{"formula": "NbAu₂Ag", "sg": "Cm", "case": "neutral missing Nb atom, 36 atoms per supercell", "xc": "DFT (r2SCAN)", "near-Fermi-level density of states (DOS, window half-width ≈ 0.4 eV) [states/eV per atom]": 0.520}
{"formula": "Sc3PtNi2", "sg": "P4/mmm", "case": "Lu substituting for Sc (8-fold site), 1 in 12", "xc": "r2SCAN+rVV10", "near-Fermi-level density of states (DOS, window half-width ≈ 0.4 eV) [states/eV per atom]": 0.610}
{"formula": "Lu₂Ni₂In", "sg": "P4/mbm", "xc": "HISS", "near-Fermi-level density of states (DOS, window half-width ≈ 0.4 eV) [states/eV per atom]": 0.389}
{"formula": "FeCo₂Ni", "sg": "P3m1", "xc": "DFT (LDA)", "near-Fermi-level density of states (DOS, window half-width ≈ 0.4 eV) [states/eV per atom]": 1.221, "spin polarization P close to the Fermi level [%]": -30.69, "largest local spin magnetic moment μ_spin [μB]": 2.129}
{"formula": "SrPd2Ga5", "sg": "Immm", "xc": "rMS-RPBEl", "near-Fermi-level density of states (DOS, window half-width ≈ 0.4 eV) [states/eV per atom]": 0.310}
{"formula": "HfCoGe", "sg": "P-62c", "case": "neutral Ge-on-Co antisite (next to 3 Ge and 6 Hf), 36-atom cell", "xc": "hybrid DFT (HSE06)", "near-Fermi-level density of states (DOS, window half-width ≈ 0.4 eV) [states/eV per atom]": 0.209}
{"formula": "TiV₂Si₆", "sg": "C222", "case": "neutral missing Si atom (next to 5 Si, 3 Ti and 2 V), 36 atoms per supercell", "xc": "DFT-PBEsol", "near-Fermi-level density of states (DOS, window half-width ≈ 0.4 eV) [states/eV per atom]": 0.453}
{"formula": "TaSn₃SSe₇", "sg": "P3m1", "case": "Br substitutional on S, 1-in-4 replacement", "xc": "rVV10", "near-Fermi-level density of states (DOS, window half-width ≈ 0.4 eV) [states/eV per atom]": 0.330}
{"formula": "ZrIrP", "sg": "Pnma", "case": "S substitutional on P, 1-in-8 replacement", "xc": "DFT-PBEsol", "near-Fermi-level density of states (DOS, window half-width ≈ 0.4 eV) [states/eV per atom]": 0.312}
{"formula": "Sc5O2", "sg": "P-1", "xc": "DFT (r2SCAN)", "near-Fermi-level density of states (DOS, window half-width ≈ 0.4 eV) [states/eV per atom]": 0.989}
{"formula": "Pt₅Se₉Te", "sg": "P1", "case": "Nb substitutional on Pt (site 5 of 5), 1-in-10 replacement", "xc": "rVV10", "near-Fermi-level density of states (DOS, window half-width ≈ 0.4 eV) [states/eV per atom]": 0.340}
{"formula": "Pt₇PdGe₃Si₅", "sg": "Pm", "case": "neutral missing Pt atom (next to 1 Ge, 4 Pt and 5 Si), 32 atoms per supercell", "xc": "TPSS", "near-Fermi-level density of states (DOS, window half-width ≈ 0.4 eV) [states/eV per atom]": 0.270}
{"formula": "TiMo₃Se₈", "sg": "Pmm2", "case": "Sb substitutional on Se (site 3 of 4), 1-in-16 replacement", "xc": "hybrid DFT (HSE06)", "near-Fermi-level density of states (DOS, window half-width ≈ 0.4 eV) [states/eV per atom]": 0.357}
{"formula": "NaCl-type gallium telluride", "xc": "vdW-DF3-opt2", "remark": "doubtful", "near-Fermi-level density of states (DOS, window half-width ≈ 0.4 eV) [states/eV per atom]": 0.472}
{"formula": "Hf6MnSn2", "sg": "P-62m", "xc": "DFT (r2SCAN)", "near-Fermi-level density of states (DOS, window half-width ≈ 0.4 eV) [states/eV per atom]": 0.808}
{"formula": "Ca2GaAl", "sg": "Cmcm", "case": "neutral Ga-on-Al antisite, 32-atom cell", "xc": "r2SCAN+D4", "near-Fermi-level density of states (DOS, window half-width ≈ 0.4 eV) [states/eV per atom]": 0.553}
{"formula": "WMo₂CrN₄", "sg": "P6̄m2", "case": "P substitutional on N (next to 3 Mo and 3 W), 1-in-16 replacement", "xc": "DFT (r2SCAN)", "near-Fermi-level density of states (DOS, window half-width ≈ 0.4 eV) [states/eV per atom]": 0.549}
{"formula": "Ta₂NbWC₃", "sg": "R3m", "xc": "hybrid DFT (HSE06)", "near-Fermi-level density of states (DOS, window half-width ≈ 0.4 eV) [states/eV per atom]": 0.288}
{"formula": "Hf6BGe2", "sg": "P31m", "case": "neutral Hf vacancy (14-fold site), 27-atom cell", "xc": "SCAN+rVV10", "near-Fermi-level density of states (DOS, window half-width ≈ 0.4 eV) [states/eV per atom]": 0.701}
{"formula": "Si₄C₃Sn", "sg": "R3m", "case": "neutral missing Si atom (next to 1 C), 32 atoms per supercell", "xc": "DFT (r2SCAN)", "near-Fermi-level density of states (DOS, window half-width ≈ 0.4 eV) [states/eV per atom]": 0.131}
{"formula": "RuCo₃Si₈", "sg": "Fmmm", "case": "neutral missing Co atom (site 1 of 2), 24 atoms per supercell", "xc": "BEEF-vdW", "near-Fermi-level density of states (DOS, window half-width ≈ 0.4 eV) [states/eV per atom]": 0.400}
{"formula": "rutile tungsten dioxide", "sg": "P4₂/mnm", "xc": "WC", "near-Fermi-level density of states (DOS, window half-width ≈ 0.4 eV) [states/eV per atom]": 0.276}
{"formula": "Sc6O5", "sg": "C2/m", "case": "neutral O vacancy (site 3 of 3), 33-atom cell", "xc": "hybrid DFT (HSE06)", "near-Fermi-level density of states (DOS, window half-width ≈ 0.4 eV) [states/eV per atom]": 0.379}
{"formula": "PdAl₃", "sg": "Pnma", "case": "Ga substitutional on Al (9-fold site), 1-in-24 replacement", "xc": "r2SCAN+SOC", "near-Fermi-level density of states (DOS, window half-width ≈ 0.4 eV) [states/eV per atom]": 0.246}